r2SCAN gives an In atom (neighbours O at 2.06, 2.11, 2.16, 2.16 and 2.32 Å; nearest metal In at 3.08 Å; 2.2 Å from the defect) at an O vacancy (charge +1; the missing O was bonded to 3 In and 1 Zn; nearest metals In at 2.2 Å, In at 2.3 Å, Zn at 2.6 Å, In at 2.6 Å and Ga at 3.3 Å) in amorphous In-Ga-Zn oxide (In:Ga:Zn = 4:1:1) (remark: a learned potential made the glass; it may ionize in a larger cell; this form is never the stable one in HSE06) a spin-up minus spin-down s-electron count in the atomic PAW sphere of 0.022 electrons, a p contribution to the atom's net spin in its projector augmented-wave (PAW) sphere of 0.016 electrons and a d component of the site-projected spin magnetisation (PAW sphere) of 0.006 electrons.
r2SCAN predicts that an O atom (neighbours Zn at 1.92 Å (which has 3 O), Zn at 1.93 Å (4 O), Zn at 1.96 Å (4 O), Zn at 2.05 Å (5 O); 3.56 Å from the defect) at an O vacancy (charge +1; the missing O was bonded to 1 Ga and 3 Zn; nearest metals Zn at 2.0 Å, Zn at 2.1 Å, Zn at 2.3 Å, Zn at 3.0 Å and Ga at 3.0 Å) in amorphous ternary oxide containing gallium and zinc in a mole ratio of 1 to 2 (remark: a learned potential made the glass; this form is never the stable one in HSE06) has a spin-up minus spin-down s-electron count in the atomic PAW sphere of 0.004 electrons and a p contribution to the atom's net spin in its projector augmented-wave (PAW) sphere of 0.045 electrons.
HSE06 on r2SCAN geometries gives an H atom (neighbours Ga at 1.67 Å (which has 4 O), In at 2.00 Å (5 O); nearest O at 2.46 and 2.53 Å) at an O vacancy holding one H (charge 0; as H on metal; the missing O was bonded to 3 In and 1 Ga; nearest metals Ga at 1.9 Å, In at 2.3 Å, In at 2.5 Å, In at 2.8 Å and In at 2.9 Å) in low-density non-crystalline InGaZnO4 (mass density 5.53 g/cm³) (remark: a learned potential made the glass; this form is never the stable one in HSE06) a spin-up minus spin-down s-electron count in the atomic PAW sphere of 0.005 electrons.
HSE06 on r2SCAN geometries predicts that a Ga atom (neighbours O at 1.82, 1.88 and 1.89 Å; nearest metal Zn at 3.05 Å; 1.66 Å from the defect) with the most spin in its sphere at an O vacancy (charge +1; the missing O was bonded to 2 Ga and 1 Zn; nearest metals Ga at 1.7 Å, Zn at 2.9 Å, Ga at 3.0 Å, Ga at 3.1 Å and Ga at 3.3 Å) in a-In–Ga–Zn–O with cation ratio In:Ga:Zn = 1:3:2 (remark: a learned potential made the glass; this form is never the stable one in HSE06) has a spin-up minus spin-down s-electron count in the atomic PAW sphere of 0.159 electrons, a p contribution to the atom's net spin in its projector augmented-wave (PAW) sphere of 0.128 electrons and a d component of the site-projected spin magnetisation (PAW sphere) of 0.004 electrons.